DFT results

- Si/Ti-terminated Ti5Si3(0001) with F in a subsurface interstitial position, F coverage 4.2 atoms/nm² (2 per cell), most weakly bound atom at its most stable subsurface site within 2.15 Å of the surface, the rest staying adsorbed: rev-vdW-DF2 (remark: this method missed its lab check on pure metals; run without spin, though it may be magnetic) energy relative to adsorbed F 0.69 eV
- subsurface interstitial F under the W(110) surface, the most weakly bound atom of an adsorbed layer of 10.5 F atoms/nm² (6 per cell), with the others left on the surface, most stable site up to 2.15 Å deep: rev-vdW-DF2 (remark: this method missed its lab check on pure metals) energy relative to adsorbed F 5.08 eV
- Si/Ti-terminated TiSi(210) with F in a subsurface interstitial position, axes b < c < a, the most weakly bound atom of an adsorbed layer of 10.3 F atoms/nm² (10 per cell), with the others left on the surface, most stable site up to 2.15 Å deep: RPBE on rescaled rev-vdW-DF2 geometries (remark: the same calculation in rev-vdW-DF2 missed its lab check on pure metals; metastable, as a structure with a displaced host atom lies over 1 eV lower; reference state: metastable, as a structure with a displaced host atom lies lower) energy relative to adsorbed F 2.45 eV
- Al/Ni-terminated NiAl(110) with F in a subsurface interstitial position, F adlayer at 5.7 at./nm² (4 at./cell), most weakly held atom buried at its energetically preferred site 2.15–4.3 Å down, rest of the layer still on the surface: BEEF-vdW on rescaled rev-vdW-DF2 geometries (remark: the same calculation in rev-vdW-DF2 missed its lab check on pure metals; metastable, as a structure with a displaced host atom lies over 1 eV lower) energy relative to adsorbed F 3.20 eV